Computed values

Q: What does r2SCAN give for Hf on Al's site next to interstitial N in wurtzite AlN (space group P63mc) (charge 0) (remark: such values missed their lab check)?
A: The initial-state N 1s core-level shift (CLS, binding-energy scale) from pristine bulk for one atom in the shell 3.1 Å from the defect center, higher in value of the shell's 2 site classes is -0.31 eV, the N 1s binding energy shift relative to defect-free bulk in the initial-state approximation (single atom 3.5 Å from the defect centre) is -0.39 eV, the nitrogen 1s initial-state core-level shift (CLS) in binding energy with respect to the pristine crystal, for the one atom with the lower value among 2 inequivalent types 3.8 Å from the center of the defect is -0.31 eV, the initial-state N 1s core-level shift (CLS, binding-energy scale) from pristine bulk for one atom in the shell 3.8 Å from the defect center, higher in value of the shell's 2 site classes is 0.60 eV and the N 1s binding energy shift relative to defect-free bulk in the initial-state approximation (single atom 3.9 Å from the defect centre) is 0.07 eV.

Task: estimate the r2SCAN result for Be on Ga's site next to F on N's site in wurtzite GaN (space group P63mc) (charge +1) (remark: such values missed their lab check).
Answer: initial-state chemical shift of the N 1s binding energy with respect to the defect-free host, averaged over 3 atoms located 2.3 Å from the center of the defect 0.01 eV, initial-state chemical shift of the N 1s binding energy with respect to the defect-free host, averaged over 2 atoms located 3.4 Å from the center of the defect 0.59 eV, initial-state chemical shift of the N 1s binding energy with respect to the defect-free host, averaged over 2 atoms located 3.9 Å from the center of the defect 0.57 eV, N 1s binding energy shift relative to defect-free bulk in the initial-state approximation (single atom 4.1 Å from the defect centre) 0.57 eV and N 1s binding energy shift relative to defect-free bulk in the initial-state approximation (single atom 4.2 Å from the defect centre) 0.57 eV